Formula  Space group  Functional  Splitting of the top two valence bands [eV]
C6H15BrN2O4  P21  r2SCAN+rVV10  0.03
MgCd3Se4  P-43m  r2SCAN+rVV10  0.00
Ag1 Al4 Ga1 S8  P-42m  r2SCAN meta-GGA  0.00
C5H7Cl3N2O  P21/c  r2SCAN+rVV10  0.00
Na3AcO3  Pm-3m  r2SCAN meta-GGA  0.00
Hf1 O8 P2 Sn1  C2/m  r2SCAN meta-GGA  0.78
Ba5 F2 N4 Ti1  Amm2  r2SCAN meta-GGA  0.00
F1 Ho1 Se1  Pnma  r2SCAN meta-GGA  0.00
Cd1 Mo1 O6 Po1  P-421m  r2SCAN+rVV10  0.01
Cl1 F5 N1 Re1  P21/m  r2SCAN+rVV10  0.00
Ga1 O8 Rb1 Se2  C2/m  r2SCAN meta-GGA  0.09
C14H10Cl3NO4  C2  r2SCAN+rVV10  0.06
Li3Dy2TmSe6  C2/m  r2SCAN meta-GGA  0.00
Au2 K2 O1 Rb2  Immm  r2SCAN meta-GGA  0.09
smithite (AgAsS2)  C2/c  r2SCAN meta-GGA  0.00
B2 Ge1 O8 Sm2  Pbcn  r2SCAN meta-GGA  0.00
lithium niobate  R3m  r2SCAN meta-GGA  0.24
Cr2 O8 Ti1  C2/c  r2SCAN+rVV10  0.00
C7H12Cl6N6O6  C2  r2SCAN+rVV10  0.30
PbN2S2  P212121  r2SCAN+rVV10  0.00
C6H10ClN3  C2/c  r2SCAN+rVV10  0.00
calcium metagermanate  C2/c  r2SCAN meta-GGA  0.19
PrAgOSe  P4/nmm  r2SCAN meta-GGA  0.00
Ag1 Al1 As2 Rb2  Ibam  r2SCAN+rVV10  0.25
Ac1 Al3 Ca1 O7  P21  r2SCAN meta-GGA  0.00
Ni2 S3 Sr1  P41212  r2SCAN meta-GGA  0.02
Cl1 F2 Na1  R-3m  r2SCAN meta-GGA  0.00
F12 Hf3 O1 Rb2  R-3m  r2SCAN meta-GGA  0.00
At1 Br7 Cs2  I4/mmm  r2SCAN+rVV10  0.30
Br4 In1 K2 Rb1  P2/m  r2SCAN+rVV10  1.31
ordered Sr0.5Ca0.5P  P-62m  r2SCAN+rVV10  0.00
Ba2 La1 O6 Ta1  R-3  r2SCAN meta-GGA  0.01